(110)-oriented Al2FeMn surface (Pmmm), Al2FeMn termination above Al2FeMn / r2SCAN meta-GGA / γ_surf: 1.84 J/m^2
Nb3As (P42/n), (001) surface, ending in 2 Nb over NbAs / r2SCAN meta-GGA / γ_surf: 2.29 J/m^2
V2Se9 (C2/c), (11-1) surface, ending in Se over Se and Se / r2SCAN+rVV10 / γ_surf: 0.18 J/m^2
(010)-oriented Ca3InN3 surface (Cmcm), In termination above Ca2N3 / r2SCAN meta-GGA / γ_surf: 0.73 J/m^2
(101)-oriented Ce2Ga10Ni surface (I4/mmm), Ga termination above Ga, Ga, Ga and Ce / r2SCAN meta-GGA / γ_surf: 0.97 J/m^2
orthorhombic YFeO3 (Pnma), (001) surface, ending in O over 2 O and Y / r2SCAN+U / γ_surf: 1.49 J/m^2
(102)-oriented BaLa2S4 surface (Pnma), BaS termination above Ba / r2SCAN+rVV10 / γ_surf: 0.84 J/m^2
(100)-oriented GaRhY surface (Pnma), Y termination above Ga / r2SCAN meta-GGA / γ_surf: 1.46 J/m^2
(11-1)-oriented FO4PW surface (C2/c), O termination above P / r2SCAN+U / γ_surf: 1.12 J/m^2
vanadyl arsenate (VO(AsO4)) (Pnma), (001) slab, 2 O (out of VO2) termination above V (out of VO2), O, As, 4 O, As, O, VO2 and VO2 / r2SCAN meta-GGA / γ_surf: 0.58 J/m^2
(100)-oriented Ca3O7Sn2 surface (Cmc21), O termination above Ca / r2SCAN meta-GGA / γ_surf: 0.96 J/m^2
(010)-oriented CaCuSn3 surface (Cmmm), 2 Sn termination above Cu / r2SCAN meta-GGA / γ_surf: 0.82 J/m^2